First-principles data

| Formula | Case | Theory | Remark | Result |
|---|---|---|---|---|
| clean anatase TiO₂ (101) slab | etch step *TiF + HF(g) → *TiF-F + H (on 1 O) (HF splitting its H-F bond; once the site has reacted with 1 HF), 1.16 nm² supercell | HSE06-D3(BJ)//r2SCAN+rVV10 | not checked against measurements | intrinsic barrier from the adsorbed state 1.15 eV; saddle-point energy relative to the separated reactants 0.44 eV; reverse reaction barrier 0.08 eV |
| bare Ru(0001) | reaction WF5* → WF4* + F* (further dissociation; following WF6 → WF5* + F*; the grafted W is bonded to three Ru of the surface), 1.01 nm² cell | RPBE//r2SCAN+rVV10 | not checked against measurements | reaction barrier -0.06 eV; Ea,rev 0.42 eV; ΔE‡_overall, largest rise from any state to a subsequent one 0.00 eV |